With strained cells' levels (r²SCAN, without spin-orbit coupling), we obtain for Cu₂ZnSiSe₃S (space group Cm, monoclinic) a holes' deformation potential of 1.7 eV.
Calculations on ordered Hf₀.₂₅Zr₀.₇₅N (space group P-3m1, trigonal) with r2SCAN yield a mean linear thermal expansion at 300 K in the full quasi-harmonic approximation by r2SCAN of 6.3 10⁻⁶/K and a share of the positive part of the expansion at 300 K that modes with a negative Grüneisen parameter cancel, by r2SCAN of 0.00 %.